Simulation summary

Q: What does r²SCAN+rVV10 give for Fr$_2$HCl in R-3m, rhombohedral?
A: The V$_{zz}$ at the Fr nucleus is -0.44 ×10²¹ V/m², the electric field gradient asymmetry η at the francium nucleus is 0.00, the V$_{zz}$ at the H nucleus is -0.013 ×10²¹ V/m², the electric field gradient asymmetry η at the hydrogen nucleus is 0.00, the magnitude of the H quadrupole coupling constant is 0.0009 MHz and the max. NQR freq. (H) is 0.0007 MHz.

Q: What does r²SCAN give for Gd$_2$GeO$_5$ in P2$_1$/c, monoclinic?
A: The slope of E$_g$ versus pressure is 32.4 meV/GPa, the theoretical band gap volume deformation potential is -3.30 eV, the theoretical derivative of the smallest direct gap with respect to ln V is -3.30 eV, the volume scaling exponent of the magnetic moment is 0.01 and the bulk modulus is 102 GPa.

Q: What does r²SCAN+U give for BiCoF$_6$ in P-1, triclinic?
A: The shear modulus is 17.6 GPa, the E-modulus is 40.5 GPa, the Poisson's ratio ν is 0.15, the density is 5.41 g/cm³, the bulk modulus is 15.8 GPa and the universal anisotropic index is 7.4.

Task: estimate the r²SCAN result for CaMn3N3 in P21/m.
Answer: first-neighbor distance r(Mn–N) 1.94 Å and first-neighbor distance r(Ca–N) 2.47 Å